{"compound": "hydroxylated (-111) face of monoclinic-phase HfO2 bearing 2.3 terminal and 2.3 bridging OH groups per square nanometer", "system": "C atom (in C4H12N2Sb; bonded to 3 H and N; 1.2 Å above the adsorbate-free surface's top heavy atom) of the adsorbed product of the step O-H* + Sb(NMe2)3 → O-Sb(NMe2)2* + HNMe2, adsorbed at an areal density of 0.76/nm²", "method": "HSE06 ΔSCF on r2SCAN+rVV10 geometries", "remark": "not checked against measurements; the product may have lower forms; less sure, as electrons probably drifted into a level that the hole pulls down", "core-level C 1s binding-energy shift (relative to C bonded to 3 H and N in gaseous Sb(NMe2)3) [eV]": -0.48}
{"compound": "Pd(111) at a terrace loading of 3.8 F/nm²", "system": "etch step *PdF + *F → PdF2(g) (the Pd is an adatom, and takes F from the terrace), 1.05 nm² surface cell", "method": "rev-vdW-DF2//r2SCAN+rVV10", "remark": "not checked against measurements; its electronic state is in doubt; the open-shell product is less sure", "ΔE to the separated products [eV]": 2.08, "desorption energy of the product molecule [eV]": 2.94, "product desorption energy, starting from its lowest-energy adsorption mode found [eV]": 2.99}
{"compound": "oxidative addition IrCl3(g) + HI(g) → IrHCl3I(g)", "method": "PW6B95-D3(BJ)//ωB97X-D3(BJ)", "remark": "the same calculation in ωB97M-V missed its lab check on transition metals' reaction enthalpies; strong spin-orbit coupling is left out", "enthalpy change from reactants to products at 298 K [kJ mol⁻¹]": -71.3}
{"compound": "amorphous In-Ga-Zn oxide (In:Ga:Zn = 1:2:1)", "system": "O atom (neighbours In at 2.11 Å (which has 5 O), Zn at 2.13 Å (5 O), In at 2.16 Å (5 O), In at 2.23 Å (6 O); 3.18 Å from the defect) at an O vacancy holding one H (charge 0; as H on metal; the missing O was bonded to 1 In, 2 Ga and 1 Zn; nearest metals Ga at 1.8 Å, In at 1.9 Å, Zn at 2.6 Å, Ga at 2.6 Å and In at 3.6 Å)", "method": "HSE06 on r2SCAN geometries", "remark": "not checked against measurements; a learned potential made the glass; this form is never the stable one in HSE06", "¹⁷O isotropic hyperfine coupling constant [MHz]": -25.8, "¹⁷O HFC tensor principal value of least magnitude [MHz]": -15.8, "¹⁷O hyperfine principal value (intermediate in magnitude) [MHz]": -16.0, "principal ¹⁷O HFCC (largest in magnitude) [MHz]": -45.7}